Computed values

PBEsol run on PtSi [Pnma], randomly placed interstitial O atoms, 3.0 per 100 lattice sites (remark: the perfect host distorts too; part may come from the host's own distortion; many defects may have changed form on relaxing) finished: RMS atomic displacement from lattice sites = 0.21 Å, largest principal strain against the perfect crystal at equal volume (in any cell, uncertain by up to 2 points) = 1.3 %, average number of Si neighbors per interstitial atom = 2, average number of Pt neighbors per interstitial atom = 0.3
PBEsol run on Al₃Nb intermetallic [I4/mmm], randomly located niobium vacancy defects (V_Nb), D0₂₂-type, defect concentration 25% on the niobium sublattice, 6.2 per 100 sites overall finished: RMS atomic displacement from lattice sites = 0.08 Å, largest principal strain against the perfect crystal at equal volume (in any cell, uncertain by up to 2 points) = 0.1 %
PBEsol run on NiAl [Pm-3m], randomly placed interstitial C atoms, 6.1 per 100 lattice sites, begun on the site that a DFT search chose (remark: the interstitials may not be on their most stable site; many interstitials left their starting site; a cell changed shape, which a film might not allow; not fully relaxed) finished: RMS atomic displacement from lattice sites = 0.25 Å, largest principal strain against the perfect crystal at equal volume (in any cell, uncertain by up to 2 points) = 3.3 %, average number of Al neighbors per interstitial atom = 2.6, average number of Ni neighbors per interstitial atom = 3.6
PBEsol run on Ti3Al [P63/mmc], randomly placed Al atoms on Ti sites, 6.2 per 100 lattice sites, or 8% of the Ti sites finished: RMS atomic displacement from lattice sites = 0.05 Å, largest principal strain against the perfect crystal at equal volume (in any cell, uncertain by up to 2 points) = 0.7 %
PBEsol run on Al₂Lu intermetallic [Fd3̄m], Al randomly substituted for Lu, concentration 18% on the lutetium sublattice, 5.9 per 100 sites overall finished: RMS atomic displacement from lattice sites = 0.07 Å, largest principal strain against the perfect crystal at equal volume (in any cell, uncertain by up to 2 points) = 0.4 %
PBEsol run on hafnium nitride HfN [Fm3̄m], randomly located nitrogen vacancy defects (V_N), concentration 12% on the nitrogen sublattice, 5.8 per 100 sites overall finished: RMS atomic displacement from lattice sites = 0.03 Å, largest principal strain against the perfect crystal at equal volume (in any cell, uncertain by up to 2 points) = 0.2 %
PBEsol run on niobium silicide NbSi₂ [P6₂22], Si randomly substituted for Nb, concentration 17% on the niobium sublattice, 5.8 per 100 sites overall (remark: many defects may have changed form on relaxing) finished: RMS atomic displacement from lattice sites = 0.24 Å, largest principal strain against the perfect crystal at equal volume (in any cell, uncertain by up to 2 points) = 1.0 %
PBEsol run on molybdenum silicide MoSi₂ [I4/mmm], random distribution of interstitial hydrogen, concentration of 12.2 per 100 host sites finished: RMS atomic displacement from lattice sites = 0.09 Å, largest principal strain against the perfect crystal at equal volume (in any cell, uncertain by up to 2 points) = 0.2 %, average number of Si neighbors per interstitial atom = 2.1, average number of Mo neighbors per interstitial atom = 2
PBEsol run on tantalum carbide TaC [Fm3̄m], N randomly substituted for C, concentration 12% on the carbon sublattice, 5.8 per 100 sites overall finished: RMS atomic displacement from lattice sites = 0.03 Å, largest principal strain against the perfect crystal at equal volume (in any cell, uncertain by up to 2 points) = 0.1 %
PBEsol run on Cu [Fm3̄m], random distribution of interstitial carbon, concentration of 12.0 per 100 host sites finished: RMS atomic displacement from lattice sites = 0.12 Å, largest principal strain against the perfect crystal at equal volume (in any cell, uncertain by up to 2 points) = 0.4 %, average number of Cu neighbors per interstitial atom = 6
PBEsol run on titanium nitride TiN [Fm3̄m], randomly located nitrogen vacancy defects (V_N), concentration 24% on the nitrogen sublattice, 12.0 per 100 sites overall finished: RMS atomic displacement from lattice sites = 0.06 Å, largest principal strain against the perfect crystal at equal volume (in any cell, uncertain by up to 2 points) = 0.3 %
PBEsol run on tungsten carbide WC [P6̄m2], randomly located carbon vacancy defects (V_C), concentration 24% on the carbon sublattice, 11.8 per 100 sites overall finished: RMS atomic displacement from lattice sites = 0.13 Å, largest principal strain against the perfect crystal at equal volume (in any cell, uncertain by up to 2 points) = 2.1 %
PBEsol run on RuSi [Pm-3m], randomly placed Si vacancies, 6.1 per 100 lattice sites, or 12% of the Si sites finished: RMS atomic displacement from lattice sites = 0.07 Å, largest principal strain against the perfect crystal at equal volume (in any cell, uncertain by up to 2 points) = 0.2 %
PBEsol run on Mo [Im3̄m], random distribution of interstitial hydrogen, concentration of 3.0 per 100 host sites finished: RMS atomic displacement from lattice sites = 0.03 Å, largest principal strain against the perfect crystal at equal volume (in any cell, uncertain by up to 2 points) = 0.2 %, average number of Mo neighbors per interstitial atom = 4
PBEsol run on CoSi2 [Fm-3m], randomly placed interstitial H atoms, 2.9 per 100 lattice sites finished: RMS atomic displacement from lattice sites = 0.05 Å, largest principal strain against the perfect crystal at equal volume (in any cell, uncertain by up to 2 points) = 0.5 %, average number of Si neighbors per interstitial atom = 4, average number of Co neighbors per interstitial atom = 1
PBEsol run on titanium silicide TiSi₂ [Fddd], chemical (antisite) disorder, degree of long-range order η = 0.89, 1 for perfect order, 0 for a random alloy finished: RMS atomic displacement from lattice sites = 0.15 Å, largest principal strain against the perfect crystal at equal volume (in any cell, uncertain by up to 2 points) = 0.7 %
PBEsol run on RuAl [Pm-3m], randomly placed Al atoms on Ru sites, 2.8 per 100 lattice sites, or 6% of the Ru sites finished: RMS atomic displacement from lattice sites = 0.09 Å, largest principal strain against the perfect crystal at equal volume (in any cell, uncertain by up to 2 points) = 0.4 %
PBEsol run on Ta2N [P-3m1], randomly placed Cu atoms on Ta sites, 3.0 per 100 lattice sites, or 5% of the Ta sites finished: RMS atomic displacement from lattice sites = 0.09 Å, largest principal strain against the perfect crystal at equal volume (in any cell, uncertain by up to 2 points) = 1.0 %
PBEsol run on Al₃Sc intermetallic [Pm3̄m], randomly located aluminum vacancy defects (V_Al), concentration 8% on the aluminum sublattice, 5.8 per 100 sites overall finished: RMS atomic displacement from lattice sites = 0.03 Å, largest principal strain against the perfect crystal at equal volume (in any cell, uncertain by up to 2 points) = 0.2 %
PBEsol run on Mo₃Al intermetallic [Pm3̄n], randomly located molybdenum vacancy defects (V_Mo), concentration 8% on the molybdenum sublattice, 6.2 per 100 sites overall finished: RMS atomic displacement from lattice sites = 0.07 Å, largest principal strain against the perfect crystal at equal volume (in any cell, uncertain by up to 2 points) = 0.4 %
PBEsol run on molybdenum nitride Mo₂N [I4₁/amd], randomly located nitrogen vacancy defects (V_N), concentration 9% on the nitrogen sublattice, 3.1 per 100 sites overall (remark: the perfect host distorts too; even the perfect host changes shape in PBEsol, so it may not keep this structure) finished: RMS atomic displacement from lattice sites = 0.08 Å, largest principal strain against the perfect crystal at equal volume (in any cell, uncertain by up to 2 points) = 1.9 %
PBEsol run on CuAl₂ intermetallic [I4/mcm], random distribution of interstitial carbon, concentration of 6.2 per 100 host sites finished: RMS atomic displacement from lattice sites = 0.17 Å, largest principal strain against the perfect crystal at equal volume (in any cell, uncertain by up to 2 points) = 1.3 %, average number of Al neighbors per interstitial atom = 4.5, average number of Cu neighbors per interstitial atom = 0.3
PBEsol run on TiSi [Pnma], randomly placed Si atoms on Ti sites, 12.0 per 100 lattice sites, or 24% of the Ti sites (remark: the lattice partly rebuilt itself on relaxing) finished: RMS atomic displacement from lattice sites = 0.49 Å, largest principal strain against the perfect crystal at equal volume (in any cell, uncertain by up to 2 points) = 2.2 %
PBEsol run on WSi2 [I4/mmm], randomly placed W atoms on Si sites, 3.2 per 100 lattice sites, or 5% of the Si sites finished: RMS atomic displacement from lattice sites = 0.08 Å, largest principal strain against the perfect crystal at equal volume (in any cell, uncertain by up to 2 points) = 0.6 %